When an interstitial O atom (O_i) in 4H-silicon carbide (4H, q = -2, without phonon-carrier scattering, isotropic average) is calculated with HSE06 (partly with r²SCAN force constants) + T-matrix and Boltzmann transport (remark: the same calculation in r2SCAN missed its lab check on dopants that give free carriers; the defect's scattering is probably a little low), the threshold defect concentration (lowering the lattice thermal conductivity at 300 K by 10%) is 1.2e+19 cm⁻³ and the threshold defect concentration (lowering the lattice thermal conductivity at 300 K by 50%) is 1.9e+20 cm⁻³.